Q: What does HSE12s give for In3GaAl2As2P4 (Cm) (remark: doubtful: it includes the strain energy of another functional's geometry)?
A: The energy of mixing from In3GaAl2As6 and In3GaAl2P6 in the Cm structure is 0.151 meV/atom.